DFT results

## Be₂ScF₇ (space group Immm)
r2SCAN results
volumetric mass density: 1.70 g cm⁻³
energy relative to competing phases: 44 meV/atom
E_coh: 5.54 eV/atom

## SrZnSi (space group P6₃/mmc)
PBE results
volumetric mass density: 4.15 g cm⁻³
energy relative to competing phases: -65 meV/atom
E_coh: 2.87 eV/atom
N(E_F): 0.22 per eV per atom
expt.: density = 4.13 g/cm³ (Ni2In type, direct density measurement)

## δ-NbN
r2SCAN results
volumetric mass density: 8.27 g cm⁻³
E_coh: 6.72 eV/atom
N(E_F): 0.43 per eV per atom
expt.: density = 8.43 g/cm³ (B1 (NaCl)), cohesive energy = 7.405 eV per atom (NaCl type)

## Eu2TeI2 (space group P-3m1)
r2SCAN+rVV10 results
volumetric mass density: 5.70 g cm⁻³
energy relative to competing phases: 10 meV/atom
E_coh: 3.93 eV/atom